[r²SCAN on HSE06 geometries] β-Si3N4, Ag_Si center, charge 0, spin 3/2, about Cs symmetry, nucleus: Si with 4 N at 1.67 to 1.75 Å, 3.61 Å from the atom with the most spin, mean of 2 alike: atomic spin population (Voronoi partitioning) = 0.009 electrons
[PBEsol on HSE06 geometries] m-HfO2, La_Hf–W_Hf complex, charge 0, spin 1/2, about C1 symmetry, nucleus: Hf with 7 O at 2.04 to 2.39 Å, 3.47 Å from the atom with the most spin: atomic spin population (Voronoi partitioning) = 0.010 electrons